Formula, Symmetry, System, Theory, Remark, Result
an extra Co atom in amorphous TiO2, -, "charge +2, Fermi level at mid-gap, mean over cells' lowest sites", PBEsol on r2SCAN geometries, not checked against measurements; a learned potential made the glass, solution energy (against bulk Co) -0.52 eV; solution energy (against a free Co atom) -6.34 eV
α-cristobalite SiO2(101) with 4.9 single silanols per nm², -, "band of the O-H stretch of weakly hydrogen-bonded OH bonded to Si (one mode per cell) at the reacting site before the step O-H* + Si(nPr)Cl3 → O-Si(nPr)Cl2* + HCl, 1.6 nm² cell", PBEsol, -, mean length of the stretching bonds 0.985 Å
amorphous In-Ga-Zn oxide (In:Ga:Zn = 4:2:3), -, "In atom (bonded to 5 O; 3.03 Å from the defect) at interstitial H (charge -1; as a hydroxyl; nearest metals Zn at 2.3 Å, Ga at 2.3 Å, Zn at 2.6 Å, Zn at 2.7 Å and In at 2.7 Å)", HSE06 on r2SCAN geometries, "such values missed their lab check, which had only other elements; a learned potential made the glass; metals trap two of the electrons, and in HSE06 such forms are almost never as stable as charge +1", quadrupole coupling C_Q of ¹¹⁵In 187 MHz
"Ta/1T-HfS2 monolayer with one upper-face S monovacancy (one Ta atom, no substrate)", -, -, rev-vdW-DF2 on r2SCAN+rVV10 geometries, the same calculation in r2SCAN+rVV10 missed its lab check, "binding energy (at its deepest site, against the free atom, positive if bound) 5.95 eV; energy relative to the free atom (at the transition state for passing through) -3.51 eV; energy relative to an adatom on the pristine sheet (at its deepest site) -0.44 eV; energy relative to an adatom on the pristine sheet (at the transition state for passing through) 2.00 eV"
"clean Ge(001)-2×1, strained by −3.0% in its plane", -, "neutral As atom on Ge's site, 1.20 nm² cell", r2SCAN+rVV10, this method missed its lab check, segregation energy from the ninth atomic layer to the top atomic layer (negative if favourable) -1.40 eV; segregation energy from the ninth atomic layer to the second atomic layer (negative if favourable) -0.55 eV; segregation energy from the ninth atomic layer to the third atomic layer (between the dimer rows) (negative if favourable) -0.22 eV; segregation energy from the ninth atomic layer to the third atomic layer (under a dimer row) (negative if favourable) -0.53 eV; segregation energy from the ninth atomic layer to the fourth atomic layer (between the dimer rows) (negative if favourable) -0.24 eV; segregation energy from the ninth atomic layer to the fourth atomic layer (under a dimer row) (negative if favourable) -0.45 eV
Al, Fm-3m, "pair of substitutional ruthenium (replacing aluminum) and interstitial oxygen atoms, periodic simulation cell of 108 sites", r²SCAN, -, Ru-O distance (in the most stable configuration found) 3.37 Å
GaN (P63mc) with Be on 2.08% of the Ga sites (9.2×10²⁰ cm⁻³), -, "periodic array of neutral dopants, at the undoped r2SCAN lattice, no spin-orbit coupling", r²SCAN, not checked against measurements, "dopant scattering potential for holes (rms matrix element times cell volume, between states 0.61 Å⁻¹ apart and 0.17 eV from the band edge) 26 eV Å³"
amorphous InGaZnO4 of low density (5.53 g/cm³), -, "In atom (bonded to 6 O; 2.57 Å from the defect) at interstitial H (charge +1; as a hydroxyl; nearest metals In at 2.6 Å, In at 2.6 Å, Zn at 2.8 Å, Ga at 3.0 Å and Ga at 3.0 Å)", LAK on r2SCAN geometries, "such values missed their lab check, which had only other elements; a learned potential made the glass", quadrupole coupling C_Q of ¹¹⁵In -107 MHz
TiCl on Al-terminated Al3Ti(110), -, -, RPBE//rev-vdW-DF2, the same calculation in rev-vdW-DF2 missed its lab check, "formation energy (against Ti(s), HCl(g) and H2(g)) -1.53 eV"
parallel-plate capacitor of wurtzite-type GaN(0001) with both Ag(111) plates grounded, -, "monodomain ferroelectric 8 cation layers thick, fcc Ag strained to be commensurate with it, sharp interfaces, layers indexed from the interface where P points into the film", r2SCAN+rVV10, not checked against measurements, density of states at the Fermi level in cation plane 7 0.017 per eV per cation; density of states at the Fermi level in cation plane 8 0.099 per eV per cation
free pair of neutral aluminum and arsenic atoms, -, in the lowest electronic state located, scalar-relativistic r2SCAN, -, highest occupied orbital energy (0.2 Å apart) -4.33 eV; highest occupied orbital energy (0.25 Å apart) -3.72 eV; highest occupied orbital energy (0.3 Å apart) -2.28 eV; highest occupied orbital energy (0.35 Å apart) -2.34 eV; highest occupied orbital energy (0.4 Å apart) -3.13 eV; highest occupied orbital energy (0.45 Å apart) -3.64 eV
"vacancy-compensated Mg-doped wurtzite AlN (Mg on 12.5% of cation sites, vacancies on 4.17% of N sites)", -, "zero stress, one Al42Mg6N46 special quasirandom structure (SQS)", LDA, not checked against measurements, lattice constant a 3.131 Å; lattice constant c 4.972 Å
SiCl3 adsorbed on Cu(111), -, -, RPBE//rev-vdW-DF2, the same calculation in rev-vdW-DF2 missed its lab check, "formation energy (against HCl(g), SiH4(g) and H2(g)) -1.96 eV"
an adlayer of cod on Ru(0001), -, "1.59 nm² cell, cod: 1,5-cyclooctadiene", RPBE//rev-vdW-DF2, not checked against measurements, mean adsorption energy per adsorbate (negative if bound) (0.6 per nm²) -0.12 eV; mean adsorption energy per adsorbate (negative if bound) (1.3 per nm²) 0.02 eV; mean adsorption energy per adsorbate (negative if bound) (1.9 per nm²) 0.19 eV; mean adsorption energy per adsorbate (negative if bound) (3.1 per nm²) 0.27 eV
Cl diffusion in bulk bcc Mo, -, -, RPBE, the same calculation in r2SCAN missed its lab check, energy of the substitutional Cl above the most stable state of Cl there 0.00 eV; energy of the Cl interstitial or interstitialcy above the most stable state of Cl there 2.92 eV
gas-phase dissociation TaCl4(NEtMe) → TaCl3(NEtMe) + Cl, -, -, ωB97M-V//ωB97X-D3(BJ), not checked against measurements, bond dissociation energy at 0 K 3.71 eV